optB88-vdW//rev-vdW-DF2 run on the reaction Rh(cod)(Cp)* → Rh(cyclo[CH2CH2CHCHCH2CHCHCH])(Cp)* + H* on Rh(211), cod: 1,5-cyclooctadiene (remark: the same calculation in rev-vdW-DF2 missed its lab check) finished: activation barrier from the adsorbed reactant = 0.51 eV, energy of the transition state relative to the gas-phase reactant = -2.55 eV